DFT results

Q: What does PBEsol give for Al4HfSb4ScV2 (C222, #21) (superlattice with a 2 + 2 repeat)?
A: The volume is 18.5 Å³ per atom.

Task: estimate the TPSS result for ferroelectric lithium metatantalate.
Answer: calculated band gap 3.86 eV
As measured, LiTaO3 (R3c) has a band gap of 4.7 eV.

Q: What does r2SCAN give for a sheet of ZrSSe (two layers, parallel, Se over Zr) (remark: doubtful)?
A: The ionization energy is 5.90 eV.

Task: estimate the PBE result for C4NbSb2Ta (P3m1, #156) (superlattice with a 1 + 1 repeat) (remark: doubtful: it includes the strain energy of another functional's geometry).
Answer: formation energy 0.63 eV per atom